Relaxed structures from a DFT study of these cases:
- an O vacancy with added 2 H near the interface of HfO2/SiO2 on Si(001) (model 2)
- an O vacancy near the interface of HfO2/SiO2 on Si(001) (model 2)

They can include metastable forms and reference structures, such as a clean host or a free molecule. Learned potentials proposed many of the starting structures, and made any amorphous part.

A periodic cell (H6Hf33O129Si122, charge +1, net moment 1 μB), relaxed in r2SCAN:
290
Lattice="10.8885 0 0 0 10.8885 0 -0.2638 -0.329 39.0348" pbc="T T T"
O 7.944 7.982 0.187
O 2.736 8.066 0.243
O 2.659 2.569 0.345
Si 9.015 9.175 0.522
Si 7.35 1.627 0.599
Si 1.648 6.887 0.553
Si 6.829 6.874 0.646
Si 1.565 1.415 0.704
Si 8.969 3.441 0.68
Si 3.842 9.189 0.701
Si 3.738 3.711 0.765
Si 10.771 8.018 1.712
Si 5.459 2.516 1.833
Si 10.76 2.531 1.933
Si 8.022 5.231 1.885
Si 2.609 5.311 2.046
Si 2.667 10.72 2.015
Si 8.084 10.759 2.018
Si 5.359 8.03 2.058
Si 9.456 6.633 3.169
Si 1.211 9.334 3.232
Si 4.085 1.199 3.282
Si 1.2 3.937 3.312
Si 6.686 3.913 3.296
Si 9.508 1.147 3.361
Si 4.013 6.627 3.374
Si 6.694 9.428 3.368
Si 8.085 2.548 4.646
Si 2.655 2.568 4.616
Si 2.593 8.005 4.644
Si 8.107 7.994 4.611
Si 5.356 5.246 4.708
Si 10.754 5.309 4.659
Si 5.342 10.75 4.743
Si 10.832 10.672 4.704
Si 1.315 1.186 5.996
Si 6.731 1.217 6.046
Si 3.979 3.907 6.045
Si 9.421 3.921 6.011
Si 1.256 6.643 6.015
Si 6.738 6.638 5.996
Si 9.439 9.334 6.034
Si 3.953 9.357 6.026
Si 10.817 2.549 7.346
Si 5.365 2.564 7.413
Si 2.618 5.287 7.39
Si 8.07 5.277 7.383
Si 5.345 7.985 7.359
Si 10.8 7.986 7.405
Si 2.625 10.721 7.405
Si 8.076 10.717 7.391
Si 4.002 1.184 8.739
Si 9.45 1.204 8.724
Si 1.263 3.913 8.731
Si 9.432 6.62 8.74
Si 6.703 9.339 8.724
Si 6.728 3.934 8.77
Si 3.989 6.643 8.754
Si 1.262 9.358 8.764
Si 2.641 2.556 10.08
Si 8.13 2.584 10.122
Si 5.353 5.285 10.127
Si 10.777 5.257 10.102
Si 2.633 8.01 10.14
Si 8.063 7.974 10.093
Si 5.356 10.703 10.089
Si 10.754 10.702 10.107
Si 1.241 1.202 11.389
Si 6.756 1.172 11.391
Si 1.225 6.624 11.447
Si 4.01 3.89 11.459
Si 6.729 6.634 11.49
Si 9.386 9.329 11.476
Si 4.012 9.379 11.498
Si 9.466 3.949 11.554
Si 2.585 -0.105 12.77
Si -0.002 2.548 12.85
Si 5.44 2.511 12.769
Si 2.607 5.265 12.767
Si 10.736 7.959 12.844
Si 8.027 10.712 12.829
Si 8.068 5.313 12.932
Si 5.414 8.028 12.86
Si 3.977 1.242 14.102
Si 9.462 1.18 14.116
Si 3.999 6.616 14.069
Si 1.246 9.371 14.084
Si 1.397 3.876 14.244
Si 6.741 3.854 14.238
Si 6.634 9.461 14.32
Si 9.362 6.716 14.356
Si 4.959 4.91 15.323
Si 2.757 8.12 15.348
H 6.71 1.117 15.361
Si 3.408 3.114 15.443
Si 10.553 4.952 15.379
Si 10.64 10.55 15.442
Si 7.813 2.118 15.476
H 9.505 3.916 15.585
Si 4.825 10.494 15.583
Si 8.269 8.471 15.706
O 3.811 9.242 15.912
O 9.515 9.486 16.008
O 1.987 7.322 16.534
H 0.408 0.302 16.612
H 5.262 5.279 16.735
O 0.281 5.258 16.848
O 4.945 0.335 17.041
O 3.799 2.701 17.001
O 8.226 2.091 17.066
O 7.551 8.327 17.179
Si 1.124 6.419 17.553
Si 4.628 1.663 17.936
O 0.029 7.38 18.235
O 7.584 -0.149 18.434
Si 7.639 1.494 18.475
O 2.134 5.628 18.543
O 6.09 2.056 18.55
Si 7.576 9.127 18.61
O 3.867 7.472 19.079
O 3.587 1.52 19.19
O 8.901 8.652 19.41
O 4.155 9.993 19.441
O 6.316 8.57 19.492
O 8.617 2.017 19.643
Si 10.336 7.925 19.636
Si 3.063 6.213 19.723
Si 4.745 8.567 19.894
Si 3.625 0.355 20.287
O 4.184 5.208 20.267
O 0.567 8.805 20.326
O 10.444 3.829 20.6
O 9.942 6.618 20.58
O 6.788 5.825 20.796
Si 9.643 2.419 20.87
O 2.005 6.59 20.92
O 2.217 -0.097 20.99
O 10.732 1.178 21.044
Si 5.419 5.143 21.313
O 4.262 8.375 21.447
O 4.578 0.716 21.523
O 5.568 3.59 21.693
O 6.983 10.49 21.723
Hf 8.263 6.715 21.752
Hf 1.943 8.531 21.762
Hf 0.252 5.265 21.856
Si 1.012 0.568 21.971
O 8.77 2.467 22.242
O 9.118 8.657 22.232
Si 5.705 0.246 22.541
O 6.837 7.99 22.671
Si 7.726 9.389 22.672
O 0.67 10.037 22.73
O 5.086 5.787 22.823
O 9.218 5.462 22.863
O 1.672 1.6 22.975
O 0.571 7.387 23
O 0.017 3.724 23.079
O 2.047 5.058 23.146
O 6.109 1.516 23.476
Hf 5.422 3.537 23.636
O 2.93 8.224 23.558
Hf 4.932 7.74 23.652
O 5.415 10.01 23.707
Hf 9.141 3.365 23.967
Hf 10.362 8.9 24.075
O 8.188 10.105 24.05
Hf 1.641 3.226 24.151
O 3.697 2.805 24.325
O 7.211 4.012 24.298
Hf 1.96 6.593 24.499
O 8.946 7.755 25.012
Hf 6.715 0.388 25.24
O -0.109 2.442 25.237
O 3.823 6.551 25.192
O 8.28 1.881 25.294
O 6.155 7.511 25.31
O 0.647 5.246 25.363
O 0.097 10.286 25.448
O 0.658 7.856 25.647
O 5.221 4.347 25.879
O 9.104 4.503 25.952
Hf 9.972 6.362 26.146
O 5.846 1.931 26.168
O 2.07 3.375 26.167
Hf 9.821 0.854 26.303
Hf 3.925 2.686 26.436
Hf 7.177 3.596 26.415
Hf 7.482 8.554 26.5
O 5.738 10.018 26.456
O 8.236 10.476 26.544
Hf 5.166 6.261 26.767
Hf 0.242 3.731 27.048
O 3.311 0.888 27.198
Hf 1.235 9.47 27.184
O 3.107 8.721 27.294
O 6.85 5.231 27.548
O 8.948 7.541 27.518
O 9.736 2.348 27.7
O 0.06 0.069 27.907
O -0.141 5.581 27.887
O 6.225 7.756 27.877
Hf 4.525 10.066 28.146
O 3.818 6.105 28.25
O 7.251 2.792 28.319
O 3.865 3.379 28.345
O 1.124 2.706 28.535
O 0.755 8.071 28.517
O 6.471 10.066 29.106
Hf 2.836 1.72 29.153
Hf 2.732 7.613 29.247
O 2.361 10.223 29.182
Hf 9.931 7.126 29.315
O 4.643 0.825 29.376
Hf 10.482 1.387 29.456
Hf 7.171 4.485 29.537
O 8.609 0.72 29.621
Hf 6.613 1.258 29.565
O 4.418 8.57 29.678
O 8.886 5.429 29.752
Hf 6.368 8.074 29.931
Hf 4.107 4.66 30.005
O 5.902 5.986 30.009
O 8.513 8.376 30.113
O 5.669 3.16 30.275
O 1.427 1.239 30.519
O 2.694 5.955 30.515
O 2.906 3.168 30.825
O 10.49 10.412 30.793
O 10.465 2.849 31.046
O -0.165 6.444 31.024
O 1.863 8.205 31.056
Hf 1.622 10.175 31.175
Hf 8.511 10.271 31.224
O 7.847 3.808 31.39
O 7.022 1.091 31.504
Hf 9.694 4.717 31.582
O 6.742 9.198 31.686
Hf 1.363 2.704 32.024
O 3.371 10.411 32.05
O 4.929 4.688 32.154
Hf 1.561 6.519 32.243
Hf 6.155 2.84 32.324
O 0.806 4.575 32.493
O 5.402 7.377 32.566
O 1.103 0.71 32.911
O 4.728 1.582 32.941
Si 4.746 5.977 33.149
Si 6.168 8.707 33.128
O 8.857 10.318 33.203
Si 4.185 0.117 33.299
O 9.008 5.396 33.294
O 3.187 6.245 33.368
O 0.587 7.611 33.583
O 5.262 9.876 33.776
O 6.616 3.323 34.181
O 7.396 8.406 34.157
Si 1.652 0.896 34.419
O 1.582 2.596 34.381
O 5.615 5.756 34.488
O 3.134 0.317 34.566
Si 8.546 9.514 34.568
Si 9.25 5.153 34.857
O 10.187 3.811 35.012
Si 0.042 7.647 35.082
Si 6.422 4.543 35.19
O 9.904 8.897 35.227
Si 0.803 3.558 35.514
O 10.064 6.358 35.535
O 0.728 0.386 35.634
O 1.646 4.891 35.741
O 7.887 5.001 35.706
O 7.897 10.394 35.794
O 1.343 7.552 36.096
O 5.505 4.242 36.495
Si 1.938 6.168 36.706
O 0.737 2.661 36.865
O 3.554 6.183 36.913
Si 0.219 1.127 36.984
O 9.507 1.091 37.108
Si 8.339 -0.024 37.262
Si 4.687 5.179 37.511
O 7.104 0.662 38.095
O 1.159 5.872 38.126
O 8.977 9.643 38.152
O 0.842 0.442 38.311
H 9.086 3.513 38.337
O 3.929 4.116 38.449
O 5.75 6.056 38.369
H 4.208 9.452 38.529

A periodic cell (H6Hf33O129Si122, charge +1, net moment 1 μB), relaxed in r2SCAN:
290
Lattice="10.8885 0 0 0 10.8885 0 -0.2638 -0.329 39.0348" pbc="T T T"
O 7.99 8.046 0.211
O 2.79 8.13 0.258
O 2.709 2.634 0.366
Si 9.065 9.236 0.545
Si 7.405 1.691 0.616
Si 1.704 6.95 0.574
Si 1.613 1.481 0.727
Si 9.024 3.507 0.7
Si 6.868 6.937 0.653
Si 3.891 9.257 0.723
Si 3.784 3.777 0.798
Si 10.828 8.088 1.735
Si 5.517 2.587 1.858
Si 8.072 5.302 1.899
Si 10.815 2.606 1.96
Si 2.721 10.792 2.04
Si 8.145 10.831 2.043
Si 2.664 5.383 2.08
Si 5.412 8.1 2.078
Si 9.508 6.708 3.188
Si 4.141 1.273 3.307
Si 1.255 4.013 3.342
Si 6.744 3.989 3.321
Si 1.266 9.409 3.261
Si 9.566 1.225 3.391
Si 4.07 6.704 3.405
Si 6.75 9.502 3.388
Si 2.718 2.65 4.644
Si 8.169 8.077 4.635
Si 8.15 2.635 4.678
Si 5.422 5.329 4.739
Si 10.813 5.395 4.682
Si 2.654 8.088 4.676
Si 0.007 10.755 4.736
Si 5.405 10.831 4.768
Si 1.382 1.273 6.028
Si 9.489 4.016 6.044
Si 1.314 6.728 6.044
Si 6.805 6.726 6.027
Si 6.794 1.302 6.072
Si 4.044 3.99 6.077
Si 4.018 9.443 6.057
Si 9.5 9.419 6.065
Si 0.002 2.648 7.378
Si 5.439 2.655 7.445
Si 2.682 5.376 7.418
Si 8.15 5.382 7.422
Si -0.022 8.077 7.439
Si 5.416 8.079 7.392
Si 2.7 10.817 7.441
Si 8.141 10.809 7.423
Si 9.515 1.31 8.748
Si 4.084 1.276 8.781
Si 1.339 4.004 8.773
Si 6.812 4.03 8.795
Si 4.056 6.735 8.777
Si 9.502 6.731 8.798
Si 6.771 9.436 8.766
Si 1.328 9.456 8.791
Si -0.066 -0.073 10.125
Si 5.438 -0.086 10.147
Si 2.733 2.653 10.123
Si -0.037 5.351 10.145
Si 5.439 5.387 10.14
Si 8.208 2.688 10.163
Si 2.71 8.114 10.161
Si 8.136 8.102 10.159
Si 1.319 1.295 11.413
Si 6.843 1.281 11.451
Si 4.134 3.983 11.485
Si 1.309 6.732 11.467
Si 6.789 6.737 11.526
Si 4.079 9.475 11.542
Si 9.447 9.504 11.535
Si 9.546 4.043 11.608
Si 2.748 5.384 12.749
Si 2.639 -0.018 12.81
Si 5.535 2.601 12.848
Si -0.082 8.098 12.827
Si 0.103 2.637 12.891
Si 5.488 8.139 12.911
Si 8.123 0.016 12.959
Si 8.108 5.398 12.967
Si 4.032 1.328 14.147
Si 4.095 6.699 14.125
Si 1.3 9.455 14.13
Si 1.569 3.984 14.197
Si 9.586 1.364 14.289
Si 6.852 3.902 14.348
Si 9.402 6.884 14.298
Si 6.702 9.591 14.374
H 9.656 4.081 14.913
Si 10.691 5.134 15.141
Si 5.058 4.99 15.386
Si 2.78 8.157 15.387
Si 3.493 3.207 15.5
Si 10.71 10.615 15.533
Si 4.841 10.551 15.612
Si 8.323 8.56 15.731
Si 8.334 2.654 15.843
O 3.84 9.286 15.955
O 9.561 9.566 16.088
O 1.943 7.328 16.521
H 0.512 0.296 16.721
O 0.199 5.25 16.715
H 8.971 3.634 16.754
H 5.331 5.374 16.8
O 7.792 1.528 16.919
O 4.956 0.415 17.049
O 3.81 2.785 17.075
O 7.571 8.297 17.169
Si 1.053 6.374 17.486
Si 4.58 1.688 17.994
O -0.062 7.295 18.196
Si 7.488 1.302 18.51
O 2.038 5.535 18.467
O 6.011 2.006 18.719
Si 7.477 8.963 18.66
O 7.411 10.569 18.668
O 3.687 7.427 19.017
O 3.478 1.451 19.18
O 6.193 8.329 19.444
O 4.147 9.932 19.39
O 8.608 1.918 19.509
O 8.777 8.446 19.48
Si 10.264 7.793 19.621
Si 2.963 6.117 19.657
Si 4.629 8.463 19.837
O 4.142 5.165 20.18
Si 3.565 0.263 20.253
O 0.482 8.695 20.299
O 10.406 3.708 20.544
O 9.905 6.479 20.561
Si 9.59 2.304 20.794
O 6.745 5.682 20.784
O 1.917 6.454 20.874
O 2.158 10.666 20.94
O 10.672 1.058 20.999
Si 5.338 5.052 21.272
O 4.138 8.276 21.385
O 4.512 0.623 21.492
O 5.44 3.492 21.651
Hf 8.208 6.606 21.713
Hf 1.882 8.409 21.716
O 6.913 10.378 21.737
Hf 0.198 5.139 21.816
Si 0.958 0.451 21.924
O 8.702 2.365 22.16
O 9.044 8.564 22.258
Si 5.612 0.128 22.527
O 6.751 7.86 22.62
Si 7.627 9.259 22.685
O 0.617 9.925 22.693
O 9.158 5.339 22.817
O 4.998 5.696 22.779
O 1.627 1.483 22.925
O -0.041 3.593 23.035
O 0.511 7.262 22.965
O 1.992 4.932 23.117
O 6.017 1.401 23.463
O 2.848 8.108 23.516
Hf 5.353 3.45 23.595
Hf 4.856 7.656 23.628
O 5.275 9.878 23.657
Hf 9.073 3.249 23.905
Hf 10.335 8.771 24.037
Hf 1.579 3.103 24.116
O 8.001 9.93 24.112
O 7.15 3.906 24.242
O 3.643 2.717 24.311
Hf 1.908 6.472 24.465
O 8.902 7.633 24.958
Hf 6.646 0.334 25.241
O -0.157 2.338 25.205
O 3.761 6.48 25.182
O 8.234 1.788 25.256
O 0.581 5.143 25.324
O 6.091 7.455 25.271
O 0.014 10.172 25.419
O 0.614 7.746 25.609
O 5.181 4.318 25.836
O 9.043 4.407 25.9
O 5.794 1.9 26.148
O 2.017 3.299 26.133
Hf 9.919 6.26 26.115
Hf 9.777 0.767 26.291
Hf 3.891 2.69 26.414
Hf 7.13 3.546 26.381
Hf 7.476 8.499 26.411
O 5.669 9.98 26.442
O 8.181 10.427 26.558
Hf 5.131 6.237 26.752
Hf 0.192 3.644 27.015
Hf 1.171 9.354 27.147
O 3.073 8.734 27.226
O 3.317 0.92 27.264
O 6.806 5.178 27.519
O 8.937 7.5 27.466
O 9.709 2.261 27.683
O 6.253 7.717 27.822
O 0.056 -0.004 27.881
O 10.674 5.479 27.851
Hf 4.464 10.075 28.136
O 7.215 2.746 28.292
O 3.856 3.453 28.317
O 3.805 6.152 28.258
O 1.096 2.669 28.521
O 0.726 7.947 28.473
O 6.447 10.074 29.067
Hf 2.88 1.842 29.174
O 2.31 9.986 29.209
Hf 9.903 7.067 29.284
Hf 2.701 7.674 29.278
O 4.588 0.788 29.443
Hf 10.502 1.324 29.441
Hf 7.148 4.444 29.508
O 8.599 0.72 29.646
Hf 6.584 1.225 29.569
O 4.446 8.561 29.646
O 8.856 5.386 29.739
Hf 6.397 8.085 29.855
Hf 4.117 4.743 30.001
O 5.921 5.991 29.988
O 8.539 8.382 30.062
O 5.631 3.158 30.259
O 1.492 1.205 30.493
O 2.707 5.999 30.541
O 2.882 3.238 30.807
O 10.493 10.43 30.801
O 10.481 2.802 31.029
O -0.175 6.381 30.991
O 1.793 8.178 31.095
Hf 1.624 10.146 31.19
Hf 8.514 10.265 31.233
O 7.83 3.759 31.366
O 6.978 1.064 31.51
Hf 9.682 4.664 31.562
O 6.775 9.132 31.668
Hf 1.37 2.687 32.016
O 4.936 4.722 32.142
O 3.368 10.338 32.074
Hf 6.121 2.842 32.309
Hf 1.53 6.483 32.257
O 0.781 4.538 32.499
O 5.333 7.414 32.64
O 1.125 0.721 32.924
O 4.641 1.61 32.864
Si 6.172 8.718 33.127
Si 4.72 5.983 33.171
O 8.852 10.325 33.211
Si 4.185 0.125 33.277
O 9.008 5.347 33.28
O 3.15 6.196 33.39
O 0.553 7.585 33.583
O 5.33 9.954 33.744
O 6.553 3.293 34.183
O 7.39 8.421 34.173
Si 1.682 0.911 34.431
O 1.615 2.609 34.393
O 5.602 5.738 34.498
O 3.162 0.322 34.568
Si 8.542 9.527 34.582
Si 9.254 5.13 34.847
O 10.214 3.808 35.021
Si 0.023 7.641 35.086
Si 6.408 4.522 35.193
O 9.901 8.902 35.233
Si 0.834 3.573 35.521
O 10.036 6.354 35.531
O 0.768 0.403 35.657
O 7.888 4.954 35.684
O 1.661 4.913 35.762
O 7.916 10.419 35.814
O 1.33 7.56 36.094
O 5.52 4.264 36.529
Si 1.959 6.196 36.716
O 0.778 2.686 36.879
O 3.579 6.226 36.908
Si 0.258 1.155 37.002
O 9.544 1.126 37.108
Si 8.373 0.017 37.273
Si 4.719 5.238 37.525
O 7.149 0.716 38.117
O 1.206 5.923 38.154
O 9.02 9.693 38.169
O 0.877 0.494 38.344
H 9.148 3.575 38.356
O 5.789 6.127 38.368
O 3.961 4.204 38.493
H 4.257 9.522 38.553

A periodic cell (H6Hf33O129Si122, charge +1, net moment 1 μB), relaxed in r2SCAN:
290
Lattice="10.8885 0 0 0 10.8885 0 -0.2638 -0.329 39.0348" pbc="T T T"
O 2.796 8.033 0.239
O 8.006 7.951 0.171
O 2.723 2.542 0.327
Si 9.072 9.149 0.518
Si 7.4 1.601 0.616
Si 6.885 6.849 0.636
Si 1.699 6.863 0.565
Si 1.624 1.396 0.701
Si 9.026 3.408 0.689
Si 3.902 9.156 0.703
Si 3.794 3.687 0.769
Si 10.83 7.997 1.701
Si 5.516 2.499 1.828
Si 10.826 2.504 1.928
Si 8.08 5.207 1.872
Si 2.668 5.283 2.042
Si 5.425 8.001 2.048
Si 2.728 10.697 2.001
Si 8.152 10.73 2.011
Si 9.52 6.604 3.164
Si 1.281 9.305 3.228
Si 4.152 1.17 3.279
Si 1.265 3.907 3.314
Si 6.757 3.886 3.294
Si 9.582 1.114 3.358
Si 4.083 6.594 3.37
Si 6.765 9.397 3.362
Si 2.726 2.542 4.602
Si 8.162 2.519 4.631
Si 10.823 5.281 4.647
Si 2.669 7.975 4.628
Si 8.178 7.969 4.594
Si 5.429 5.22 4.698
Si 0.021 10.644 4.695
Si 5.418 10.716 4.724
Si 1.397 1.157 5.989
Si 6.814 1.179 6.03
Si 4.056 3.874 6.037
Si 9.499 3.889 6.009
Si 1.334 6.61 6.003
Si 6.817 6.61 5.987
Si 4.039 9.32 6.014
Si 9.517 9.302 6.023
Si 0.015 2.519 7.336
Si 5.449 2.524 7.383
Si 2.697 5.257 7.373
Si 8.15 5.252 7.367
Si 5.428 7.949 7.351
Si -0.005 7.956 7.382
Si 2.724 10.694 7.378
Si 8.162 10.687 7.375
Si 4.096 1.153 8.729
Si 9.547 1.164 8.719
Si 1.356 3.879 8.727
Si 6.811 3.892 8.738
Si 9.519 6.593 8.728
Si 1.369 9.322 8.725
Si 6.791 9.308 8.713
Si 4.071 6.6 8.75
Si 2.744 2.525 10.072
Si 8.215 2.557 10.088
Si -0.02 5.23 10.082
Si 5.43 5.214 10.1
Si 2.72 7.986 10.119
Si 8.159 7.954 10.078
Si 0.005 10.667 10.07
Si 5.443 10.667 10.075
Si 1.374 1.153 11.391
Si 6.845 1.15 11.366
Si 1.315 6.596 11.433
Si 6.803 6.581 11.43
Si 9.541 9.299 11.435
Si 4.105 3.835 11.489
Si 9.559 3.91 11.525
Si 4.088 9.357 11.489
Si 8.195 10.717 12.734
Si 5.523 2.417 12.805
Si 0.098 2.506 12.807
Si 2.697 5.249 12.758
Si -0.05 7.919 12.846
Si 5.472 7.952 12.788
Si 2.707 10.76 12.817
Si 8.141 5.272 12.874
Si 6.897 9.31 14.035
Si 9.598 1.137 14.119
Si 4.078 6.59 14.091
Si 1.344 9.339 14.101
Si 4.112 1.168 14.236
Si 1.492 3.819 14.219
Si 6.797 3.842 14.202
Si 9.386 6.676 14.338
Si 5.048 4.885 15.34
Si 10.678 4.968 15.315
Si 2.824 8.079 15.378
Si 8.335 2.559 15.48
Si 3.455 3.128 15.506
Si 10.728 10.49 15.47
H 9.509 3.79 15.597
Si 8.319 8.451 15.681
O 3.924 9.119 16.011
O 9.571 9.447 16.015
Si 4.681 10.566 15.996
H 6.113 10.372 16.278
O 1.94 7.289 16.499
H 0.47 0.239 16.656
H 5.4 5.265 16.737
O 0.283 5.213 16.831
O 8.069 2.018 16.98
O 7.528 8.34 17.116
O 3.641 2.966 17.155
O 4.087 0.476 17.272
Si 1.088 6.415 17.553
Si 4.339 1.838 18.095
O -0.046 7.339 18.219
O 7.491 -0.155 18.421
Si 7.497 1.48 18.44
O 5.934 2.003 18.452
O 2.109 5.675 18.56
Si 7.502 9.112 18.566
O 3.674 7.683 19.116
O 6.218 8.563 19.416
O 8.829 8.648 19.365
O 3.47 1.766 19.47
O 8.481 2.056 19.586
Si 10.26 7.918 19.617
O 4.229 10.194 19.586
Si 3.002 6.329 19.736
Si 4.677 8.684 19.929
O 4.197 5.385 20.224
O 0.492 8.809 20.291
Si 3.541 0.479 20.432
O 10.333 3.855 20.562
O 9.865 6.632 20.587
Si 9.522 2.453 20.837
O 6.777 5.844 20.832
O 1.935 6.621 20.941
O 2.108 -0.079 20.985
O 10.609 1.204 21.017
Si 5.372 5.216 21.324
O 4.228 8.429 21.479
O 4.406 0.792 21.737
O 5.451 3.65 21.677
O 6.851 10.512 21.726
Hf 0.183 5.266 21.846
Hf 8.22 6.744 21.809
Hf 1.843 8.567 21.767
Si 0.891 0.597 21.953
O 8.66 2.515 22.212
O 9.042 8.696 22.197
Si 5.625 0.28 22.613
O 6.777 8.027 22.697
Si 7.658 9.431 22.659
O 0.552 10.066 22.707
O 5.032 5.844 22.831
O 1.581 1.616 22.948
O 9.195 5.479 22.897
O -0.042 3.701 23.036
O 0.492 7.424 22.995
O 1.973 5.075 23.13
O 6.093 1.552 23.509
Hf 5.361 3.554 23.629
O 2.854 8.258 23.552
Hf 4.865 7.779 23.67
O 5.377 10.043 23.782
Hf 9.087 3.381 23.959
O 8.167 10.163 24.012
Hf 1.584 3.243 24.136
Hf 10.282 8.936 24.085
O 3.639 2.801 24.306
O 7.157 4.031 24.28
Hf 1.891 6.618 24.488
O 8.875 7.779 25.008
O -0.153 2.461 25.227
O 3.754 6.579 25.186
Hf 6.69 0.405 25.267
O 8.241 1.904 25.303
O 0.582 5.258 25.335
O 6.094 7.532 25.327
O 0.066 10.307 25.441
O 0.595 7.871 25.642
O 5.162 4.358 25.848
O 9.047 4.516 25.94
O 2.027 3.405 26.15
Hf 9.913 6.376 26.136
O 5.8 1.941 26.185
Hf 9.791 0.872 26.304
Hf 3.87 2.684 26.427
Hf 7.122 3.613 26.404
Hf 7.415 8.561 26.535
O 5.714 10.032 26.488
O 8.213 10.477 26.529
Hf 5.107 6.268 26.763
Hf 0.207 3.748 27.046
O 3.252 0.892 27.183
Hf 1.209 9.486 27.183
O 3.075 8.718 27.295
O 6.788 5.239 27.537
O 8.896 7.541 27.52
O 9.712 2.363 27.699
O 0.038 0.088 27.899
O -0.176 5.599 27.867
O 6.159 7.757 27.898
O 3.768 6.099 28.242
Hf 4.494 10.055 28.169
O 7.232 2.803 28.303
O 3.833 3.377 28.331
O 1.098 2.723 28.531
O 0.717 8.088 28.511
Hf 2.801 1.716 29.144
O 6.437 10.057 29.122
Hf 2.689 7.607 29.245
O 2.338 10.236 29.177
Hf 9.895 7.139 29.316
O 4.618 0.835 29.354
Hf 6.591 1.263 29.55
Hf 10.454 1.396 29.456
Hf 7.144 4.489 29.529
O 8.583 0.716 29.592
O 8.86 5.435 29.739
O 4.374 8.563 29.693
Hf 4.078 4.653 29.999
O 5.866 5.978 30.003
Hf 6.322 8.067 29.969
O 8.474 8.371 30.121
O 5.648 3.155 30.261
O 1.398 1.241 30.515
O 2.668 5.952 30.508
O 2.885 3.16 30.821
O 10.463 10.421 30.781
O 10.438 2.848 31.048
O -0.185 6.447 31.012
O 1.828 8.209 31.049
Hf 1.596 10.18 31.18
Hf 8.484 10.283 31.222
O 7.824 3.818 31.378
O 7.019 1.099 31.485
Hf 9.675 4.722 31.575
O 6.716 9.226 31.691
Hf 1.341 2.703 32.026
O 3.354 10.41 32.037
O 4.907 4.678 32.143
Hf 1.545 6.52 32.242
Hf 6.138 2.84 32.317
O 0.793 4.578 32.48
O 5.431 7.366 32.52
O 1.087 0.705 32.906
O 4.737 1.559 32.932
Si 4.748 5.978 33.126
Si 6.164 8.702 33.13
O 8.847 10.316 33.196
Si 4.172 0.102 33.292
O 9.008 5.394 33.291
O 3.194 6.275 33.339
O 0.586 7.606 33.585
O 5.227 9.844 33.778
O 6.611 3.331 34.16
O 7.394 8.407 34.152
Si 1.642 0.895 34.414
O 1.573 2.595 34.366
O 5.621 5.764 34.461
O 3.124 0.316 34.554
Si 8.549 9.514 34.569
Si 9.253 5.152 34.856
O 10.191 3.812 35.01
Si 0.049 7.643 35.09
Si 6.42 4.55 35.176
O 9.911 8.894 35.214
Si 0.808 3.558 35.515
O 10.063 6.357 35.534
O 0.727 0.382 35.629
O 1.655 4.89 35.733
O 7.885 5.001 35.693
O 7.91 10.39 35.798
O 1.351 7.542 36.097
O 5.503 4.243 36.471
Si 1.956 6.16 36.714
O 0.751 2.655 36.858
O 3.574 6.174 36.907
Si 0.238 1.119 36.993
O 9.527 1.078 37.114
Si 8.365 -0.044 37.273
Si 4.711 5.177 37.514
O 7.133 0.637 38.109
O 1.188 5.858 38.132
O 9.02 9.617 38.14
O 0.882 0.434 38.304
H 9.143 3.475 38.343
O 5.794 6.045 38.354
O 3.969 4.11 38.454
H 4.269 9.416 38.53
